hexagonal BN, (N$_{B}$–B$_{N}$) defect complex, at the measured lattice, charge -1, spin 1/2, about C1 symmetry, nucleus: N with 3 B at 1.43 to 1.47 Å, 2.6 Å from the atom with the most spin by r2SCAN on HSE06 geometries (remark: this charge is never the stable one) → ¹⁴N nuclear quadrupole coupling constant -0.83 MHz, N↑ − N↓ in the atom's Voronoi cell -0.002 electrons
AlN, (Zn$_{Al}$–Mg$_{Al}$) defect complex, charge +1, spin 3/2, about C1 symmetry, nucleus: N with 3 Al at 1.91 Å and 1 Mg at 2.25 Å, with the most spin by r2SCAN on HSE06 geometries (remark: the ground state is unsure) → ¹⁴N nuclear quadrupole coupling constant 4.13 MHz, N↑ − N↓ in the atom's Voronoi cell 0.543 electrons